First-principles data

molybdenum monoboride (space group I41/amd, No. 141) / derived from r²SCAN and from Eliashberg theory (on PBEsol's linear response) / thermodynamic critical field H_c at 0 K: 5 mT
Mo3Tc (space group Fm-3m, No. 225) / derived from r²SCAN and from Eliashberg theory (on PBEsol's linear response) / thermodynamic critical field H_c at 0 K: 437 mT
Zr6RuBi2 (space group P-62m, No. 189) / derived from r²SCAN and from Eliashberg theory (on PBEsol's linear response) / thermodynamic critical field H_c at 0 K: 75 mT
LiZrOsSn (space group F-43m, No. 216) / derived from r²SCAN and from Eliashberg theory (on PBEsol's linear response) / thermodynamic critical field H_c at 0 K: 73 mT